DFT results

| formula | system | method | remark | result |
|---|---|---|---|---|
| N vacancy near the interface of Si3N4 deposited on the polar faces of Al0.25Ga0.75N | depth 3.3 Å in Al0.25Ga0.75N, interface 2 = N-polar (000-1) Al0.25Ga0.75N meeting Si3N4, 1 Al + 3 Ga nearest neighbours | HISS | one site in one model; a metastable level in HSE06; not converged with the cell's size; the same calculation in HSE06 missed its lab check | thermodynamic charge transition level ε(+3/+2) referenced to the Al0.25Ga0.75N valence band maximum 1.63 eV |
| Ga dangling bond (backed by three N) with Si in place of the Ga near the interface of Al2O3 on Al0.25Ga0.75N(0001) | Ga-face Al0.25Ga0.75N(0001)/Al2O3, interface no. 1, 0.8 Å on the Al0.25Ga0.75N side | DFT-r2SCAN | one site in one model; the same calculation in HSE06 missed its lab check | thermodynamic charge transition level ε(+1/0) referenced to the Al0.25Ga0.75N valence band maximum 2.16 eV |